Q: What does r2SCAN+rVV10 give for the reaction Si-O + H2S → Si-SH + H-O of one molecule with one Si-O bond in organosilicate glass (SiCOH) with CH3/Si = 1 (Si22C22O33H66 model) (at one 1.63 Å bond picked as typical, with the attacked Si bonded to 3 O and 1 C, and the leaving O to 2 Si at an angle of 133° to the bond) (remark: not checked against measurements; the glass is a bond-switching model)?
A: The energy of the molecule beside the bond before it reacts (relative to the free gas and the empty glass) is -0.03 eV.

Q: What does PBE0-D3(BJ) on r2SCAN+rVV10 geometries give for the reaction Si-OH + CH3OH → Si-OCH3 + H2O of one molecule with one Si-OH bond in amorphous Si36O75H6 cell representing SiO2 with one OH per six silicon atoms (at one 1.61 Å bond picked as typical, with the attacked Si bonded to 4 O, and the leaving O to 1 H and 1 Si at an angle of 123° to the bond) (remark: not checked against measurements; the glass is a bond-switching model; other bonds change too)?
A: The energy of the molecule beside the bond before it reacts (relative to the free gas and the empty glass) is -0.63 eV.

Task: estimate the r2SCAN+rVV10 result for the reaction Zn-O + H2 → Zn-H + H-O of one molecule with one Zn-O bond in InGaZnO4 in non-crystalline form (at one 2.05 Å bond picked as typical, with the attacked Zn bonded to 5 O, and the leaving O to 2 In and 2 Zn at angles of 94°, 101° and 118° to the bond) (remark: not checked against measurements; a learned potential made the glass; the search is unsure in glasses with a metal).
Answer: energy of the molecule beside the bond before it reacts (relative to the free gas and the empty glass) 1.21 eV

Q: What does r2SCAN on r2SCAN+rVV10 geometries give for the reaction Hf-O + H2S → Hf-SH + H-O of one molecule with one Hf-O bond in HfSiO4 in non-crystalline form (at one 2.07 Å bond picked as typical, with the attacked Hf bonded to 6 O, and the leaving O to 1 Si and 2 Hf at angles of 100° and 141° to the bond) (remark: not checked against measurements; a learned potential made the glass; the search is unsure in glasses with a metal)?
A: The energy of the molecule beside the bond before it reacts (relative to the free gas and the empty glass) is 1.57 eV.

Q: What does r2SCAN on r2SCAN+rVV10 geometries give for the reaction Si-H + HBr → Si-Br + H2 of one molecule with one Si-H bond in a-SiCN:H with 21 at.% H (modeled as Si46N32C26H28) (at one 1.5 Å bond picked as typical, with the attacked Si bonded to H at 1.50, C at 1.82, C at 1.84 and C at 1.88 Å, and the leaving H to 1 Si) (remark: not checked against measurements; the glass is a bond-switching model; other bonds change too; this glass's gap and easiest reactions may be those of defects)?
A: The energy of the molecule beside the bond before it reacts (relative to the free gas and the empty glass) is 1.44 eV.

Task: estimate the r2SCAN+rVV10 result for the reaction Ge-S + H2S → Ge-SH + H-S of one molecule with one Ge-S bond in GeS2 in non-crystalline form (at one 2.15 Å bond picked for a low transition state, with the attacked Ge bonded to 3 S, and the leaving S to 2 Ge at an angle of 105° to the bond) (remark: not checked against measurements; a learned potential made the glass).
Answer: energy of the molecule beside the bond before it reacts (relative to the free gas and the empty glass) -1.12 eV

Q: What does PBE0-D3(BJ) on r2SCAN+rVV10 geometries give for the reaction La-O + H2 → La-H + H-O of one molecule with one La-O bond in amorphous La2Si2O7 (at one 2.36 Å bond picked for a low transition state and for a low product, with the attacked La bonded to 7 O, and the leaving O to 3 La at angles of 109° and 110° to the bond) (remark: not checked against measurements; a learned potential made the glass; the search is unsure in glasses with a metal)?
A: The energy of the molecule beside the bond before it reacts (relative to the free gas and the empty glass) is -0.02 eV.

Q: What does rev-vdW-DF2 on r2SCAN+rVV10 geometries give for the reaction Hf-O + H2 → Hf-H + H-O of one molecule with one Hf-O bond in HfAl2O5 in non-crystalline form (at one 2.11 Å bond picked as typical, with the attacked Hf bonded to 7 O, and the leaving O to 2 Al and 1 Hf at angles of 100° and 101° to the bond) (remark: not checked against measurements; a learned potential made the glass; other bonds change too; the search is unsure in glasses with a metal)?
A: The energy of the molecule beside the bond before it reacts (relative to the free gas and the empty glass) is 0.84 eV.

Q: What does PBE0-D3(BJ) on r2SCAN+rVV10 geometries give for the reaction Si-C + HBr → Si-Br + H-C of one molecule with one Si-C bond in hydrogen-free silicon oxycarbide glass with 9 atomic percent carbon (simulated as Si42C10O64) (at one 1.97 Å bond picked for a low transition state, with the attacked Si bonded to 2 O and 2 C, and the leaving C to 4 Si at angles of 84°, 104° and 129° to the bond) (remark: not checked against measurements; the glass is a bond-switching model)?
A: The energy of the molecule beside the bond before it reacts (relative to the free gas and the empty glass) is -0.27 eV.

Q: What does r2SCAN+rVV10 give for the reaction Mg-O + H2 → Mg-H + H-O of one molecule with one Mg-O bond in MgSiO3 in non-crystalline form (at one 2.21 Å bond picked as typical, with the attacked Mg bonded to 5 O, and the leaving O to 2 Si and 1 Mg at angles of 90° and 120° to the bond) (remark: not checked against measurements; a learned potential made the glass; other bonds change too; the search is unsure in glasses with a metal)?
A: The energy of the molecule beside the bond before it reacts (relative to the free gas and the empty glass) is -0.06 eV.

Q: What does r2SCAN on r2SCAN+rVV10 geometries give for the reaction Si-O + CH3OH → Si-OCH3 + H-O of one molecule with one Si-O bond in non-crystalline SiOCN with 11 atom % H (represented by Si40O40N18C10H14) (at one 1.68 Å bond picked for a low product, with the attacked Si bonded to 2 O, 1 N and 1 C, and the leaving O to 2 Si at an angle of 153° to the bond) (remark: not checked against measurements; the glass is a bond-switching model)?
A: The energy of the molecule beside the bond before it reacts (relative to the free gas and the empty glass) is -0.40 eV.

Q: What does PBE0-D3(BJ) on r2SCAN+rVV10 geometries give for the reaction Ge-Ge + H2 → Ge-H + H-Ge of one molecule with one Ge-Ge bond in GeSe in non-crystalline form (at one 2.55 Å bond picked as typical, with the attacked Ge bonded to 2 Se and 2 Ge, and the leaving Ge to 3 Se and 1 Ge at angles of 105°, 115° and 132° to the bond) (remark: not checked against measurements; a learned potential made the glass; includes a lasting rearrangement of the glass)?
A: The energy of the molecule beside the bond before it reacts (relative to the free gas and the empty glass) is 0.37 eV.

Q: What does r2SCAN+rVV10 give for the reaction Si-N + HCl → Si-Cl + H-N of one molecule with one Si-N bond in Hf2Si2O5N2 in non-crystalline form (at one 1.72 Å bond picked as typical, with the attacked Si bonded to 2 O and 2 N, and the leaving N to 3 Si at angles of 109° and 128° to the bond) (remark: not checked against measurements; a learned potential made the glass; other bonds change too; the search is unsure in glasses with a metal)?
A: The energy of the molecule beside the bond before it reacts (relative to the free gas and the empty glass) is 1.86 eV.

Task: estimate the r2SCAN+rVV10 result for the reaction Se-Se + H2O → Se-OH + H-Se of one molecule with one Se-Se bond in amorphous As2Se3 (at one 2.31 Å bond picked as typical, with the attacked Se bonded to 1 Se and 1 As, and the leaving Se to 1 Se and 1 As at an angle of 103° to the bond) (remark: not checked against measurements; a learned potential made the glass).
Answer: energy of the molecule beside the bond before it reacts (relative to the free gas and the empty glass) -0.53 eV

Q: What does r2SCAN on r2SCAN+rVV10 geometries give for the reaction Si-O + HCl → Si-Cl + H-O of one molecule with one Si-O bond in densified amorphous SiO2 (at one 1.62 Å bond picked as typical, with the attacked Si bonded to 4 O, and the leaving O to 2 Si at an angle of 139° to the bond) (remark: not checked against measurements; the glass is a bond-switching model)?
A: The energy of the molecule beside the bond before it reacts (relative to the free gas and the empty glass) is 1.05 eV.

Q: What does rev-vdW-DF2 on r2SCAN+rVV10 geometries give for the reaction Te-O + NH3 → Te-NH2 + H-O of one molecule with one Te-O bond in amorphous TeO2 (at one 1.95 Å bond picked for a low transition state, with the attacked Te bonded to 4 O, and the leaving O to 2 Te at an angle of 134° to the bond) (remark: not checked against measurements; a learned potential made the glass)?
A: The energy of the molecule beside the bond before it reacts (relative to the free gas and the empty glass) is 0.11 eV.